First-principles data

Compound, Space group, Case, Theory, Result
potassium hexafluoroaluminate, "I4/mmm, no. 139", -, r2SCAN0, theoretical VBM–CBM gap 8.86 eV
CuV2O6, P-1, -1% uniaxial strain along [001], HISS, net magnetic moment μ 0.11 Bohr magnetons per atom
LiCd₂GaSe₄, "I-42m, no. 121", -, MACE-MPA-0+D3(BJ) (machine-learned potential), heat of formation -0.76 eV/atom
Nb₅B₆, "Cmmm, no. 65", "uniaxially strained by +1.5% along [010], zero transverse strain", DFT-PBEsol, electronic density of states near the Fermi level (within about 0.4 eV) 0.295 states/eV per atom; strain energy 3.911 meV per atom; applied uniaxial stress (σ > 0 for tension) 7.958 GPa